| formula | space group | theory | WF [eV] |
|---|---|---|---|
| Fe13Si2(100) surface | P-1 | r²SCAN | 4.13 |